Simulation summary

According to G0W0@r2SCAN (with r2SCAN's spin-orbit coupling added), ordered Mg0.75Hg0.25Te (No. 121) has a theoretical smallest direct gap from G0W0 with spin-orbit coupling of 2.58 eV and a theoretical Eg,dir − Eg (G0W0+SOC) of 0.00 eV.
According to HSEsol, Sn2Th3Sr4As8 (No. 164) has a crystallographic density Dx of 6.53 g/cc and a ΔE vs. competing phases of 12 meV per atom.